Simulation summary

At the r2SCAN meta-GGA level, a Ga atom (bonded to 5 O; 2.53 Å from the defect) at interstitial H (charge +1; as a hydroxyl; nearest metals Ga at 2.4 Å, Ga at 2.5 Å, Zn at 2.9 Å, In at 3.1 Å and Ga at 3.2 Å) in amorphous In-Ga-Zn-O (In:Ga:Zn = 1:2:1) (remark: such values missed their lab check; a learned potential made the glass) shows a quadrupole coupling C_Q of ⁷¹Ga of -24.1 MHz and a field-gradient asymmetry η of 0.66.
At the harmonic transition-state theory on RPBE//rev-vdW-DF2 level, the surface reaction HCOOH* → COOH* + H* over Ir(211) in the presence of 1.6 adsorbed acac groups per nm² (1.82 nm² cell, acac: acetylacetonate) (remark: the layer has a lower arrangement that the search missed; counts from the reactant's rearranged layer; the top may be too high, as its layer is in a higher form than the reactant's; the search may have missed a lower arrangement of the layer; any barrier to entering the layer is left out) shows a log10 of the reaction probability per collision from the gas (300 °C, if the layer doesn't block it) of -4.2.